{"compound": "Ga₃P₃S₃Tl₂", "space_group": "No. 6", "method": "r2SCAN+SOC", "heat of formation [eV per atom]": -0.38}
{"compound": "AsBGa₃PSb₂", "space_group": "No. 6", "method": "DFT (r2SCAN)", "heat of formation [eV per atom]": -0.10}
{"compound": "intermetallic Hf₄NiZn", "space_group": "No. 65", "method": "MACE-MPA-0 (machine-learned potential)", "heat of formation [eV per atom]": -0.22}
{"compound": "platinum sulfide (Pt₃S₂)", "space_group": "No. 155", "method": "rSCAN", "remark": "doubtful: it includes the strain energy of another functional's geometry", "heat of formation [eV per atom]": -0.05}
{"compound": "lead oxide (PbO₂)", "space_group": "No. 62", "method": "DFT (r2SCAN)", "heat of formation [eV per atom]": -0.90, "measured": "PbO2 (plattnerite, P42/mnm): formation enthalpy -0.9584 eV/atom (298.15 K)"}
{"compound": "indium gallium yttrium phosphide (InGaYP₃)", "space_group": "No. 186", "method": "DFT (r2SCAN)", "heat of formation [eV per atom]": -0.63}
{"compound": "ordered TaGe₀.₅Si₁.₅", "space_group": "No. 99", "method": "DFT-LDA", "heat of formation [eV per atom]": -0.42}
{"compound": "Ca2RuPt3", "space_group": "R-3m", "method": "PET-OMat-S (machine-learned potential)", "heat of formation [eV per atom]": -0.67}